Calculated properties

DFT (r2SCAN) run on NSnTi2 (space group P63/mmc, No. 194), neutral vacancy on the Ti sublattice, 32-site supercell, all Δμ = 0 relative to the elemental phases finished: E_form = 2.03 eV
DFT-PBEsol run on BaGa4O7 (space group C2/c), N substituting for O (site 3 of 4), 1 in 14 finished: net spin magnetic moment per cell = 1 Bohr magnetons, maximum local spin moment = 0.654 Bohr magnetons
DFT (LDA) run on ordered LiBa0.5Ca0.5P (space group P-3m1, No. 164), Cs-for-Ba substitution, 1 of 4 replaced finished: computed maximum gap around the Fermi energy = 0.731 eV, computed E_LUMO − E_HOMO = 0.000 eV
DFT (LDA) run on C2N3Nb4V (space group P3m1, No. 156), Co-for-vanadium substitution, 1 of 4 replaced finished: N(E) within ~0.4 eV of E_F = 0.425 states/eV per atom, spin polarisation near the Fermi level = -0.02 %, maximum local spin moment = 0.164 Bohr magnetons
hybrid DFT (HSE06) run on GaAl4Se7 (space group Pmn21), neutral Al vacancy (site 1 of 2), 24-atom cell, from the pure elements (remark: doubtful: it includes the strain energy of another functional's geometry) finished: E_form = 3.00 eV
HSEsol run on Rh3V2 (001) (space group Immm, No. 71), film thickness 13.7 Å finished: N(E) within ~0.2 eV of E_F = 0.676 states/eV per atom
DD-PBE0 run on As2Ga6P3Sb (space group Pmm2, No. 25), neutral Sb on the P site (site 2 of 3), 24 atoms/cell finished: computed maximum gap around the Fermi energy = 1.023 eV, computed E_LUMO − E_HOMO = 1.023 eV
PET-OMat-S (machine-learned potential) run on ordered Cd0.5Zn0.5S0.25Se0.75 (space group P3m1, No. 156), neutral H interstitial, 32-site supercell, all Δμ = 0 relative to the elemental phases finished: E_form = 1.44 eV